First-principles data

HSE06 predicts that Si on Hf's site next to Si on Hf's site in HfSiO4 (I41/amd) (charge +2, spin 1, about C1 symmetry, nucleus: Si with 4 O at 1.60 to 1.70 Å, 1.7 Å from the atom with the most spin) has a spin density integrated over the atom's Voronoi cell of -0.005 electrons, a local s-channel spin population (PAW-sphere projection) of -0.004 electrons, a site-projected net spin of p character (PAW sphere) of -0.009 electrons and an atomic d spin population ρd (PAW sphere) of 0.002 electrons.

RPBE gives Ca at the Cu(111)/β-Si3N4(0001) coincidence interface (interfacial solute density of one atom per 0.50 nm², 9:1 surface cells in coincidence at 0°, Si3N4 side strained by -0.3% and -0.3%) (remark: not checked against measurements; an idealized interface, with no sites tried inside the Si3N4) an impurity segregation energy from substitutional solution in bulk copper, energetically most favourable site (negative if bound) of -2.21 eV.

DD-PBE0 on HSE06 geometries predicts that Ga on Zr's site next to Hf on Zr's site in monoclinic ZrO2 (P21/c) (charge 0, spin 1/2, about C1 symmetry, nucleus: Zr with 7 O at 2.03 to 2.28 Å, 2.28 Å from the atom with the most spin) (remark: a lower, rearranged state exists; the sign means little, as η is near 1) has a ⁹¹Zr quadrupole coupling constant CQ of -27.2 MHz.

LDA on PBEsol geometries predicts that randomly placed interstitial C atoms in Al3Zr (I4/mmm) (D023 structure, 5.8 per 100 lattice sites) has a Fermi-level DOS per atom of 0.37 states/(eV atom).

HSE06 predicts that a sodium-for-magnesium substitution (Na(Mg)) in Mg1 Se4 Zn3 (P-43m, no. 215) (ordered alloy) (remark: not converged with the cell's size; a lower state may be missing; a charge may not be stable; the host's gap may be too narrow; not checked against measurements) has an E(+1/0) - E_VBM of 0.20 eV, an E_CBM - E(+1/0) of 2.44 eV, an E(0/-1) - E_VBM of 0.26 eV and an E_CBM - E(0/-1) of 2.38 eV.

r²SCAN predicts that an extra Ga atom in silicon-rich hydrogenated amorphous silicon nitride (SiN:H) with 13% H (charge +3, Fermi level at mid-gap, mean over cells' lowest sites) (remark: not checked against measurements; the glass is a bond-switching model; charge or spin leaves the guest in some cells) has a solution energy with respect to elemental bulk Ga of 5.15 eV and an incorporation energy relative to an isolated Ga atom of 2.31 eV.

r2SCAN on HSE06 geometries predicts that Ge on Al's site next to Ge on Al's site in alpha-Al2O3 (R-3c) (charge -1, spin 1/2, about C1 symmetry, nucleus: O with 3 Al at 1.85 to 1.98 Å and 1 Ge at 2.14 Å, 2.14 Å from the atom with the most spin) (remark: this charge is never the stable one) has a ¹⁷O nuclear quadrupole coupling e²Qq/h of 2.20 MHz and a spin density integrated over the atom's Voronoi cell of 0.049 electrons.

ωB97M-V/C-PCM//B3LYP-D4 with no outer waters predicts that [Ti(H2O)6]³⁺(aq) + C5H7O2⁻(aq) ⇌ [Ti(C5H7O2)(H2O)4]²⁺(aq) + 2 H2O (ligand, in any protonation state: acetylacetonate) (remark: the same calculation in ωB97M-V/SMD missed its lab check) has a base-10 logarithm of the binding constant K at 25 °C of 33.6.

r2SCAN on r2SCAN+rVV10 geometries predicts that an O atom (in C8H10O2Ru; bonded to C, and to W of the surface) of the adsorbed product of the step Ru(dmbd)(CO)3 → Ru(dmbd)(CO)2* + CO* (dmbd = 2,3-dimethylbutadiene) on clean (110) surface of tungsten (coverage = 0.88/nm2) (remark: the product may have lower forms) has a ground-state Bader charge of O of -1.13 e, a Bader charge on O in the core-hole state, including the charge of the hole of -0.75 e and an adsorbate Bader electron gain in the core-hole state (overstates charge transfer) of 0.84.

ωB97M-V/C-PCM//B3LYP-D4 predicts that the aqueous cleavage of the Si-Ge bond of SiH2-Ge on an edge of a ten-atom cage cut from silicon and capped with H, as on a (100) face, with Si elsewhere (a cluster model of SiGe) by HF2⁻ (1 M etchant, 3 more waters treated explicitly, associative channel) (remark: this method missed its lab check) has a Gibbs energy change ΔG for forming the prereaction complex from the separated reactants at 25 °C of 38.1 kJ mol⁻¹, an activation free energy from the separated reactants to the first transition state (Si–F bond formation) at 25 °C of 59.3 kJ mol⁻¹, a ΔG for forming the first intermediate, an adduct, from the separate reactants at 25 °C of 45.9 kJ mol⁻¹, a relative Gibbs energy ΔG of INT2 (bond cleaved, incoming group bound to the central atom, 25 °C, separated reactants as zero) of 59.9 kJ mol⁻¹, a TS3 free energy referenced to the free reactants (H transfer, 25 °C) of 68.5 kJ mol⁻¹ and a Gibbs free energy change from the separated reactants to the product complex at 25 °C of -31.4 kJ mol⁻¹.

LDA on r2SCAN+rVV10 geometries gives a free-standing Hf0.5Zr0.5O2 slab (parent phase: tetragonal P42/nmc, orientation: (101), cation layers: 6) (indexed on a 3.6 × 3.6 × 5.2 Å cell, Hf and Zr in alternate planes, bare, doped with 1 La for Hf and 1 F for O per 45 Å² cell, dopants in the outermost cation layer) (remark: not checked against measurements; the doped film is only metastable) a solution energy of La taking up hexagonal La2O3 and HF and giving off monoclinic HfO2 and H2O of -3.102 eV per La and an E_vac offset change vs. undoped film (dopant-side face − far face) of -0.45 eV.

HSE06 ΔSCF on r2SCAN geometries predicts that an O atom (of a hydroxyl; neighbours In at 2.15 Å (which has 5 O), In at 2.23 Å (5 O), In at 2.44 Å (6 O); H at 0.983 Å; 0.98 Å from the defect) at interstitial H (charge +1; as a hydroxyl; nearest metals In at 2.6 Å, In at 2.8 Å, In at 2.9 Å, In at 2.9 Å and In at 3.1 Å) in amorphous In-Zn oxide (In:Zn = 5:1) (remark: a learned potential made the glass; without the cell's charged background, about 0.2 eV higher per unit of positive charge) has an EB(O 1s) − ⟨EB(O 1s, defect-free film)⟩ of 1.79 eV.

rev-vdW-DF2 gives an ordered monolayer of the carboxylic acid C9H18O2 (R-COOH → RCOO* + H*, R = octyl, H* on a surface anion) on bare tetragonal SrTiO3(001), TiO2-ended (4.95 molecules per nm², 3 per cell) a n(gauche) for the tail bonds of 0 per cell, an avg. no. of bonds to substrate of 1.33 per molecule and an avg. bond length, adsorbate O to substrate Ti of 2.00 angstrom.

transition-state theory on HSE06-D3(BJ)//r2SCAN+rVV10 gives the etch step *OH + *OH → *O + H2O(g) (H2O forming from OH and a neighbouring OH; once the site has reacted with 2 HCl) on bare rutile GeO2(110) slab (1.07 nm² surface cell) (remark: not checked against measurements; sensitive to the slab's thickness; the initial surface may have a lower form; the products lie above the transition state) a barrier-crossing rate constant at 25 °C, expressed as log10(k/s⁻¹) of -22.7, a barrier-crossing rate constant at 250 °C, expressed as log10(k/s⁻¹) of -7.1 and a barrier-crossing rate constant at 600 °C, expressed as log10(k/s⁻¹) of 1.2.

LAK on r2SCAN geometries predicts that Si-site-doped SiGe (F-43m) with 7.3×10²⁰ O atoms per cm³ (3.12% of that sublattice) (ordered alloy, neutral dopants in a periodic supercell, undoped r2SCAN lattice parameters, 3m site symmetry, without SOC) (remark: not checked against measurements; another form is close in energy, and other methods may prefer it) has a calculated mean energy of the lowest dopant-induced gap band relative to the valence-band maximum of 0.10 eV, a calculated lower band edge of the lowest impurity band inside the band gap above the valence-band top of -0.17 eV, a calculated upper edge of the lowest impurity band in the forbidden gap relative to the valence-band top of 0.21 eV, an occupancy of the lowest in-gap impurity band of 100 %, a localisation on the O atom of the lowest in-gap impurity band of 9 % and an O neighbor projection of the lowest in-gap impurity band of 40 %.

RPBE predicts that a Co self-adatom on Co(0001) in the presence of 0.25 ML Cl (remark: the added element's arrangement is assumed) has a nearest-neighbor Cl distance at the saddle point of the minimum-barrier hop of 2.24 angstrom, an elevation above the unadsorbed surface's outermost atom at the activated state of the easiest hop of 0.07 angstrom, a net Bader charge at the saddle point of the lowest-energy hopping path of 0.67 e and an adatom spin moment magnitude (Hirshfeld) at the lowest-barrier hopping saddle point of 2.08 μ_B.

r2SCAN-D4//rev-vdW-DF2 predicts that solid Fe(C8H7F3NOS)2(OtBu) (C8H7F3NOS has SMILES Cc1nc(C=C([O-])C(F)(F)F)sc1C) (P-1 molecular crystal with 2 formula units in the primitive unit cell) (remark: the same calculation in rev-vdW-DF2 missed its lab check on differences between like compounds) has a latent heat of sublimation at 298 K of 162.7 kJ mol⁻¹.

HSE06 predicts that an O vacancy with added F near the interface of amorphous Al2O3 on β-Ga2O3(-201) (1.0 Å into the amorphous Al2O3 from interface 2) (remark: one site in one model; shallow levels aren't counted) has a stable charge across the gap of β-Ga2O3 of 1 e.

HSE06 predicts that Mg on Al's site next to Zr on Al's site in wurtzite AlN (P63mc) (charge +1, spin 1/2, about Cs symmetry, nucleus: Al with 4 N at 1.87 to 1.91 Å, 1.91 Å from the atom with the most spin) (remark: the isotropic part lacks core polarization) has an isotropic component of the aluminum-27 hyperfine interaction of -26.3 MHz and a ²⁷Al dipolar hyperfine coupling b (A∥ = a_iso + 2b) of 1.03 MHz.

r²SCAN gives Hf_In near the a-HfO2/a-In2O3 interface (3.0 Å into the amorphous In2O3 from interface 1, at a site bonded to 6 O, Fermi level at the VBM of amorphous In2O3, against hcp Hf and tetragonal In) (remark: one site in one model; not checked against measurements) a formation energy, charge state +2 of -7.39 eV and a formation energy, charge state +1 of -7.62 eV.

LAK on r2SCAN geometries gives a metal with a share of the trapped electrons at an O vacancy holding one H (charge -1; with two electrons trapped on metals) in a-In–Ga–Zn–O with cation ratio In:Ga:Zn = 1:3:2 (remark: such values missed their lab check, which had only other elements; a learned potential made the glass; some sites may ionize in a larger cell; some sites include a lasting rearrangement of the glass; most sites are probably less stable than at charge +1) a ¹¹⁵In C_Q magnitude (mean of 13 In sites) of 341 MHz, a ¹¹⁵In nuclear quadrupole coupling constant C_Q (absolute value, minimum over 13 indium sites) of 164 MHz, a max. absolute ¹¹⁵In QCC (C_Q, 13 In sites) of 520 MHz, a 1σ spread in the magnitude of C_Q(¹¹⁵In) across 13 In sites of 105 MHz, a 5-site mean of the magnitude of C_Q = eQV_zz/h for In-115 bound to 3 O of 398 MHz and a 8-site mean of the magnitude of C_Q = eQV_zz/h for In-115 bound to 4 O of 306 MHz.

r²SCAN predicts that cleavage fracture on (0001) planes in C1 Si1 (P6_3mc, no. 186) (6H polytype, cleaved between atomic layers 1.89 Å apart, giving one Si-terminated and one C-terminated surface) (remark: on a k-mesh that may miss the band edges) has a calculated Eg with the two halves rigidly pulled apart by 1.05 Å of 0.68 eV, a calculated Eg with the two halves rigidly pulled apart by 1.4 Å of 0.41 eV, a calculated Eg with the two halves rigidly pulled apart by 1.9 Å of 0.52 eV, a calculated Eg with the two halves rigidly pulled apart by 2.6 Å of 0.53 eV and a calculated Eg with the two halves rigidly pulled apart by 3.6 Å of 0.37 eV.

PBE0-D3(BJ)//ωB97X-D3(BJ) predicts that gaseous Pt(CO)2(thf) (name: dicarbonyl(tetrahydrofuran)platinum) (remark: not checked against measurements) has a vertical ionization energy of 8.39 eV, an IE_ad of 7.37 eV, a vertical electron affinity EA_v of 0.36 eV, an adiabatic electron affinity (AEA) with the anion as a loose complex of fragments of 1.10 eV and an anion vertical detachment energy (anion consists of loosely bound fragments) of 1.40 eV.

r2SCAN+rVV10 gives polar orthorhombic (Pca21) Hf0.5Zr0.5O2 with Eu on 12.5% of the cation sites and compensating vacancies on 3.12% of the O sites (stress-free, one quasi-random Hf14Zr14Eu4O62 cell, single domain, axis 1 the long one and 3 along the polarization as counted from fluorite) (remark: not checked against measurements) a stiffness coefficient C11 of 328 GPa, a stiffness coefficient C22 of 372 GPa, a stiffness coefficient C33 of 375 GPa, a stiffness coefficient C23 of 132 GPa, a stiffness coefficient C13 of 117 GPa and a stiffness coefficient C12 of 145 GPa.

RPBE on r2SCAN geometries predicts that osmium diffusing interstitially in Al1 N1 Ti2 (P6_3/mmc, no. 194) (remark: not checked against measurements) has an Em in the (001) plane of 0.53 eV and a formation energy of the highest transition state for Os migration, referenced to bulk Os of 2.42 eV.

PBEsol on r2SCAN geometries gives Zr substituted at the Ru position in non-crystalline Ru72B28 (mean of the per-site values) (remark: the same calculation in r2SCAN missed its lab check; a learned potential made the glass; some hops don't start from their lowest state; only 1 site gave a value; sites were chosen for an easy hop of the host's atom) an activation energy offset from ruthenium self-diffusion by vacancy hopping (migration energy difference minus vacancy binding energy) of -1.79 eV.

r²SCAN predicts that a Ga atom (bonded to 4 O; 3.77 Å from the defect) at interstitial H (charge +1; as a hydroxyl; nearest metals Zn at 2.4 Å, Zn at 2.5 Å, Zn at 2.6 Å, Zn at 3.2 Å and Zn at 3.2 Å) in amorphous gallium-zinc oxide (1:2 Ga:Zn) (remark: not checked against measurements; a learned potential made the glass; without the cell's charged background, about 0.2 eV higher per unit of positive charge; with the core hole its sign may differ) has a Ga 1s BE shift (initial state only) vs. mean Ga BE of the defect-free film of -0.52 eV and an initial-state gallium 1s core-electron binding energy minus that of the same atom without the defect of -0.20 eV.

RPBE gives Ru diffusion along the symmetrical [1-10] tilt boundary (Σ = 3, (111) boundary plane) in face-centred cubic Rh (remark: the same calculation in r2SCAN missed its lab check; not relaxed in its magnetic state) an E_segr vs the solute in its ground-state site in bulk Rh (<0 = bound) of -0.02 eV.

harmonic transition-state theory on r2SCAN+rVV10//rev-vdW-DF2 predicts that the decomposition of surface-bound MoBr4 to surface-bound MoBr3 and Br on Mo(110) with 10.7 coadsorbed H atoms per nm² (surface cell area 1.12 nm²) (remark: the same calculation in rev-vdW-DF2 missed its lab check on clean surfaces' barriers; any barrier to entering the layer is left out; may be too fast, as any rise to the separated fragments isn't counted) has a log10(sr) at 300 °C, with sr the reactive sticking coefficient without blocking by the layer of 0.0.

PBEsol predicts that the band of the O-H stretch of weakly hydrogen-bonded OH bonded to Si (2 modes per cell) at the reacting site before the step O-H* + O-MoOCl3* → (O)2MoOCl2* + HCl (earlier: MoOCl4 binds at O-H and loses Cl as HCl) on a-SiO2 surface at a coverage of 4.1 OH/nm² (cell area 1.5 nm²) (remark: not checked against measurements; one small patch, and a learned potential made the glass) has an IR intensity per cell with the field normal to the surface of 120 km/mol.

r2SCAN+rVV10 + SOC gives Pt adatom defect on a suspended 1T-HfSe2 monolayer (remark: such values missed their lab check) an E(0/-1) - E_VBM of 0.82 eV, an E_CBM - E(0/-1) of -0.04 eV and a position of the 0/-1 defect transition level relative to E_vac of -4.89 eV.

r²SCAN predicts that a Ga atom (bonded to 4 O; 3.10 Å from the defect) at interstitial H (charge -1; as H on metal; nearest metals Zn at 1.7 Å, Zn at 1.7 Å, Ga at 2.5 Å, Ga at 3.1 Å and Ga at 3.3 Å) in amorphous gallium-zinc oxide (2:1 Ga:Zn) (remark: such values missed their lab check; a learned potential made the glass; usually not the lowest form at this charge; includes a lasting rearrangement of the glass) has a C_Q(⁷¹Ga) of -17.2 MHz and an electric field gradient asymmetry parameter of 0.50.